Simulation summary

fluorinated alpha-Al₂O₃(0001), 10.2 F/nm², reaction Al* + F* + iPrOH(g) → Al(OiPr)* + HF(g) at a top Al atom (originally bonded to 3 F and 3 O), for a reconstructed variant of the surface, lateral cell area 1.37 nm² by rev-vdW-DF2//r2SCAN+rVV10 (remark: not checked against measurements; the surface has many rebuilt forms, and lower ones may exist) => ligand uptake energy (negative = exothermic) -0.65 eV
β-Si₃N₄(0001) with surface group densities of 6.0 nm⁻² for NH₂ and 6.0 nm⁻² for NH, etch step (*N)SiF3 + CHF3(g) → *N(CHF2) + SiF4(g) (CHF3 breaking the last Si-N back bond; once the site has reacted with 2 HF), 1.50 nm² surface cell by rev-vdW-DF2//r2SCAN+rVV10 (remark: not checked against measurements; a better way to the gas may need less) => desorption energy of the gas-phase product 0.29 eV
Ta₄N₅ (tantalum nitride) [I4/m], Ge impurity, rich limits from the elemental reference phases or the onset of spontaneous vacancy formation, neglecting secondary compound phases by PBEsol on r2SCAN geometries (remark: not checked against measurements; this route is in doubt) => Q_int (equilibrium, Ta-rich, from the most stable site) 5.14 eV, Q_int (equilibrium, N-rich, from the most stable site) 6.55 eV
the transition state of the gas-phase protolysis WF4I2 + HI → WF3I3 + HF, singlet path by ωB97X-D3(BJ) => r_W–F (breaking bond) 2.05 Å, Mayer bond order of the breaking W–F bond 0.61, r_H–I (breaking bond) 1.74 Å, Mayer bond order of the breaking H–I bond 0.71, bond-forming W···I distance 2.89 Å, BO_Mayer(W–I) of the forming bond 0.60
gaseous Te(NHMe)(NEtMe), name: (ethylmethylamido)(methylamido)tellurium by ωB97M-V//ωB97X-D3(BJ) => Te 5p character of the vertically ionized orbital 88 %, N 2p character of the vertically ionized orbital 7 %, rms radius of the hole orbital for vertical ionization 1.8 Å
rutile-type TiO₂ with 1 Y and 1 V substituted on the Ti sublattice per 16-formula-unit cell, lowest-energy ordering found, stress-free lattice, symmetry P1, ideal rutile axes chosen so that a ≤ b, single domain, mechanically clamped response at 0 K by LDA (remark: the same calculation in r2SCAN+rVV10 missed its lab check; the rutile cell can't hold a distortion that may lower it; the cell is polar, so this may be a frozen ferroelectric's response; undoped rutile TiO2 comes out much too soft) => directionally averaged static relative permittivity εr 206, total (electronic + ionic) dielectric constant along a 174, b-axis static k value 168, total (ionic + electronic) dielectric constant in the c direction 276
Au interstitial in a-HfO₂, charge +3 e, most stable site in each amorphous cell, cell-averaged by r2SCAN (remark: this method missed its lab check; a learned potential made the glass) => distance from Au to its nearest neighbor 1.94 Å
Ruddlesden-Popper Sr4Sn3O10, stress-free, space group P21/c, the ideal Ruddlesden-Popper cell's axes a ≤ b, single domain at 0 K and fixed strain by PBEsol (remark: the Ruddlesden-Popper cell can't hold tilts that may lower it) => lowest eigenvalue of ε(0) 14.3, principal static dielectric constant ε2 (ε1 ≤ ε2 ≤ ε3) 15.7, maximum principal static relative permittivity 19.7